Simulation summary

r2SCAN meta-GGA gives CdPd2Pr2 (space group P4/mbm, #127) a shear modulus of 27 GPa and a Young's modulus E of 73 GPa.
r²SCAN+rVV10 predicts that dialuminum tritelluride (space group R-3c, #167) has a shear modulus of 29 GPa and a Young's modulus E of 76 GPa.